First-principles data

Formula; Symmetry; Case; Method; Result
La16Ni7VO24F16; P-1; -; r²SCAN+U; formation energy from the elements -3.39 eV per atom
KHf2S4; P21/m, no. 11; -; PBEsol; compression modulus 40 GPa
Cs3MgCl5; I4/mcm, no. 140; (102) slab; r²SCAN+rVV10; γ_surf 0.29 J/m2
Gd3InO6; R-3, no. 148; -; r²SCAN; "largest site-resolved magnetic moment 6.85 Bohr magnetons; volume magnetization μ0M 0.00 T; energy of the lowest non-ferromagnetic order relative to the ferromagnetic state -4 meV per magnetic atom"
InAsO4; Pnma, no. 62; -; r²SCAN+rVV10; computed E_gap 2.88 eV
ordered CuGa0.5Al0.5O2; R-3m, no. 166; -; r²SCAN; "rigidity modulus 76 GPa; Young's modulus E 200 GPa"
Mg8Ag21Be3; R3m, no. 160; -; r²SCAN; volume 16.8 Å³/atom
SrZn15SeS15; Pc, no. 7; -; r²SCANh; formation energy from the elements -1.08 eV per atom